Simulation summary

## first transition state in the aqueous cleavage of the Si-C bond of SiF3-CH3 (a cluster model of a low-k organosilicate) by acid hydrolysis with H3O⁺, 3 further explicit waters, etchant at 1 mol/L, associative path; at this point: Si-O forms and H transfer
ωB97M-V/SMD//B3LYP-D4 results
Si-C WBO (bond to leaving group): 0.79
intrinsic atomic orbital (IAO) charge on the Si center: 1.95 e
IAO partial charge of the leaving carbon atom: -0.95 e
forming-bond Si–O Wiberg index: 0.45

## clean Si<sub>0.5</sub>Ge<sub>0.5</sub>(100)-p(2×2) with buckled dimers and adsorbed SiH<sub>2</sub>I<sub>2</sub>, 0.82 intact molecules per nm²
r2SCAN+rVV10 results
remark: one random arrangement of the alloy; at best metastable, as a reacted form is lower in r2SCAN+rVV10
Q<sub>Bader</sub>(adsorbate), net: 0.09 e
vacuum-level change caused by the adsorbate: -0.52 eV